PtPdSe$_2$S$_2$ in P2$_1$/c was studied in HSE06, where its theoretical band gap equals 1.20 eV.

Within optB88-vdW, TiMo$_3$N$_4$ in P2/m (+1.6% biaxial strain in the (001) plane) is found to have a density of states within about 0.2 eV of the Fermi level of 0.457 states/eV per atom.

SiGe3O8 in Immm (-3% biaxial strain in the (001) plane, other dimensions held) was studied in PBEsol+D3, where its mean electron mass equals 0.34 m_e.

rock-salt lanthanum monoantimonide in Fm$\bar{3}$m was studied in PBEsol (remark: doubtful), where its density of states within about 0.2 eV of the Fermi level equals 0.171 states/eV per atom.

Within PBE, Sc2BiAlO6 in R3 is found to have a density of 5.742 g/cm³, a mean distance to the nearest neighbour of 2.020 Å, a lattice constant a of 5.387 Å, a lattice constant c of 14.56 Å and a mean distance from the Bi site to its 6 nearest neighbours of 2.439 Å.

BaPbSn$_2$O$_6$ in Pmm2 was studied in PBE, where its lattice constant a equals 4.176 Å, its lattice constant b equals 8.329 Å, its lattice constant c equals 4.175 Å, its density equals 7.752 g/cm³, its mean distance to the nearest neighbour equals 2.207 Å and its shortest distance from Sn to its first shell of neighbours equals 2.056 Å.

ordered In$_{0.5}$Al$_{0.5}$N in P3m1 was studied in PBEsol, where its hole mass (harmonic mean over directions) equals 0.470 m_e, its shear modulus (Hill average) equals 73.24 GPa, its Young's modulus (Hill average) equals 190.9 GPa, its elastic constant C11 equals 260.9 GPa and its elastic constant C12 equals 109.4 GPa.

In3Pb in Cmmm was studied in PET-OMAD-S (machine-learned potential) (remark: doubtful), where its lowest optical phonon at the zone centre (negative if imaginary) equals 33.44 cm⁻¹.